Computed values

ordered Ti$_2$Mo$_{0.5}$W$_{0.5}$Al$_3$ (C2/m, No. 12) by PET-OMat-S (machine-learned potential) => mean atomic volume 15.8 A^3/atom
Nb$_2$RuCu (P4/mmm, No. 123) by DFT (r2SCAN) => mean atomic volume 15.2 A^3/atom
TiSiO$_4$ (I$\bar{4}$, No. 82), +2% (001) biaxial strain by DFT-PBEsol => mean atomic volume 20.8 A^3/atom
half-Heusler HfRhAs by DFT-PBEsol => mean atomic volume 18.2 A^3/atom